With DFT (PBE), we obtain for ordered Cd0.5Zn0.5S0.5Se0.5 (space group P3m1, trigonal) (at 1 GPa) a lowest optical phonon at the zone centre (negative if imaginary) of 34.30 cm⁻¹. With MACE-MPA-0 (machine-learned potential), we obtain for ordered In0.5Al0.5P0.5Sb0.5 (space group Pmm2, orthorhombic) a lowest optical phonon at the zone centre (negative if imaginary) of 66.24 cm⁻¹. With r2SCAN meta-GGA, we obtain for ordered CdSe0.5Te0.5 (space group R3m, rhombohedral) (on the lattice of Hg2SeTe) a lowest optical phonon at the zone centre (negative if imaginary) of 31.85 cm⁻¹. Calculations on L12 Pt3Ti with DFT (PBEsol) yield a lowest optical phonon at the zone centre (negative if imaginary) of 106.6 cm⁻¹. With DFT (PBE), we obtain for a two-dimensional structure of GeSe (-3% biaxial strain in its plane) a lowest optical phonon at the zone centre (negative if imaginary) of 72.84 cm⁻¹. With DFT (PBEsol), we obtain for Fe2N3 (space group P-3m1, trigonal) a lowest optical phonon at the zone centre (negative if imaginary) of 177.5 cm⁻¹. Calculations on hexagonal HgO (+1.5% biaxial strain in the (0001) plane) with MACE-MPA-0+D3(BJ) (machine-learned potential) yield a lowest optical phonon at the zone centre (negative if imaginary) of 43.57 cm⁻¹. Calculations on HfAl2BaO6 (space group P4/mmm, tetragonal) with PET-MAD-S 1.6 (machine-learned potential) yield a lowest optical phonon at the zone centre (negative if imaginary) of -230.4 cm⁻¹. Calculations on Al3Ga3AsP5 (space group P1, triclinic) with PET-OMat-S (machine-learned potential) yield a lowest optical phonon at the zone centre (negative if imaginary) of 96.43 cm⁻¹. With SevenNet-0 (machine-learned potential), we obtain for ScBAs2 (space group Amm2) a lowest optical phonon at the zone centre (negative if imaginary) of -269.9 cm⁻¹. Calculations on Fe2SrO3 (space group Cmmm, orthorhombic) with CHGNet 0.3.0 (machine-learned potential) (remark: doubtful: it relaxed to a cell whose proportions differ from the given one's by over 8%) yield a lowest optical phonon at the zone centre (negative if imaginary) of -68.77 cm⁻¹. With DFT (PBE), we obtain for rocksalt MgO (+2.4% biaxial strain in the (001) plane) a lowest optical phonon at the zone centre (negative if imaginary) of 298.0 cm⁻¹, a mean electronic relative permittivity of 3.209, a long-wavelength refractive index (mean over directions) of 1.791 and a birefringence (extraordinary less ordinary index) of -0.028. In experiments on unstrained MgO (NaCl type, Fm-3m), the electronic permittivity is 2.95 (infrared reflectivity oscillator fit). In experiments on unstrained MgO (periclase, Fm-3m), the refractive index is 1.735 (at 589 nm).